{"compound": "ZnAgCuSiSTe₃", "space_group": "P1", "method": "HISS", "G_VRH [GPa]": 24.17, "polycrystalline Young's modulus (Hill) [GPa]": 63.34, "maximum phonon frequency at Γ (simulation cell) [cm-1]": 464.0, "E_mix (ref. Cu₂ZnSiSTe₃ and Ag₂ZnSiSTe₃, both Cm) [meV per atom]": 6.256, "polycrystalline Poisson's ratio ν (Hill average)": 0.310, "isotropic aggregate V_P [km/s]": 4.002}
{"compound": "Sc2AsSe", "space_group": "R-3m", "system": "on the lattice of Sc2AsS", "method": "DFT (PBEsol)", "phonon contribution to the basal-plane electrical resistivity at room temperature [μΩ·cm]": 14.19, "c-axis electron-phonon resistivity at room temperature [μΩ·cm]": 15.09, "electron-phonon coupling constant λ": 0.278, "300 K electron mean free path [nm]": 9.416}
{"compound": "ordered In₀.₅Ga₀.₅S₀.₅Se₀.₅", "space_group": "R3m", "system": "biaxially strained by -3% in the (0001) plane, cell otherwise fixed", "method": "vdW-DF3-opt1", "total energy per atom referenced to zero strain [meV per atom]": 17.15, "average in-plane stress (tensile positive) [GPa]": -3.724}
{"compound": "SrRbSbCl₆", "space_group": "P312", "method": "hybrid DFT (HSE06)", "remark": "without LO-TO splitting", "ω_max(Γ) [cm-1]": 244}
{"compound": "ScLuN₂", "space_group": "Cmmm", "method": "DFT (PBEsol)", "frequency of the lowest Γ-point optical mode (negative values denote imaginary frequencies) [cm-1]": 125.7}
{"compound": "Cd₃BeS₄", "space_group": "P4̄3m", "system": "biaxial ε_∥ = +0.5%, (001) plane", "method": "DFT (PBEsol)", "static dielectric constant": 9.5}
{"compound": "Pt₃TiS₃Se₅", "space_group": "Pm", "system": "using the ZrPt₃S₃Se₅ cell parameters", "method": "vdW-DF3-opt1", "remark": "doubtful: the gap is so narrow that the bands may be crossed or inverted", "calculated minimum direct band gap [eV]": 0.305}
{"compound": "Al₅W₃", "space_group": "Pmmm", "method": "HSE03", "near-Fermi-level density of states (DOS, window half-width ≈ 0.2 eV) [states/eV per atom]": 0.432}
{"compound": "In₂H₂I₃Br", "space_group": "Fmm2", "method": "DFT (r2SCAN)", "remark": "without LO-TO splitting", "ω_max(Γ) [cm-1]": 1436}
{"compound": "ordered CsLi₂As₀.₅Sb₀.₅", "space_group": "Pmm2", "method": "DFT (PBEsol)", "θ_D^el [K]": 187.3}
{"compound": "PbSnAu₂Ag₂O₄", "space_group": "C2", "method": "MACE-MPA-0 (machine-learned potential)", "enthalpy of formation [eV atom⁻¹]": -0.64}
{"compound": "ordered Mg₀.₅Cd₀.₅ZnZr", "space_group": "Imma", "method": "hybrid DFT (HSE06)", "enthalpy of formation [eV atom⁻¹]": -0.14}